Calculated properties

compound  case  method  remark  result
adlayer of N(CH3)2 on Si-terminated TiSi2(111) in the C54 phase  cell cross-section 1.36 nm^2  optB88-vdW//rev-vdW-DF2  not checked against measurements  ΔE_f per adsorbate at θ = 0.7 nm⁻² (ref. CH4(g), NH3(g), H2(g)) 0.92 eV; ΔE_f per adsorbate at θ = 2.2 nm⁻² (ref. CH4(g), NH3(g), H2(g)) 0.88 eV; ΔE_f per adsorbate at θ = 2.9 nm⁻² (ref. CH4(g), NH3(g), H2(g)) 0.92 eV; ΔE_f per adsorbate at θ = 3.7 nm⁻² (ref. CH4(g), NH3(g), H2(g)) 0.99 eV; ΔE_f per adsorbate at θ = 5.1 nm⁻² (ref. CH4(g), NH3(g), H2(g)) 1.21 eV
substitutional Ru on Al sites at the Σ27 (1 -4 1)/(-11 -4 5) asymmetric grain boundary (35.4°) of CsCl-type RuAl  minimum-energy configuration among those tested, 7.06 antisite atoms/nm²  PBEsol + Landauer transport  the same calculation in r2SCAN missed its lab check on pure metals' clean boundaries; without spin, though a magnetic state lies lower  AR 1.87 fΩ m²; average probability that an electron coming from the (1 -4 1) grain is reflected 71.0 %; average probability that an electron coming from the (-11 -4 5) grain is reflected 71.8 %; area-normalized Landauer conductance 0.3824 ×10¹⁵ S/m²
S impurity at the fcc Cu Σ9[1-10](111)/(-1-15) asymmetric tilt grain boundary  Γ = 1/1.00 atoms/nm²  RPBE  only its sign in r2SCAN was checked against measurements  effect of solute on work of separation, per solute atom, Rice-Wang (positive = cohesion-enhancing, negative = embrittling), ground-state solute site on either fracture surface -1.97 eV
amorphous Ga-Zn oxide (Ga:Zn = 1:2)  metal atom (of those within 4 Å) whose 1s level changes most at an O vacancy (charge +2)  r²SCAN  such values missed their lab check; a learned potential made the glass; some sites include a lasting rearrangement of the glass  mean abs(C_Q) of ⁶⁷Zn for 6 sites with Zn as that atom 37.0 MHz; minimum magnitude of the ⁶⁷Zn quadrupolar coupling constant C_Q over 6 sites where that atom is Zn 18.5 MHz; largest absolute ⁶⁷Zn quadrupole coupling constant C_Q among 6 sites occupied by Zn 54.2 MHz; 1σ spread in the magnitude of C_Q(⁶⁷Zn) across 6 Zn sites 15.6 MHz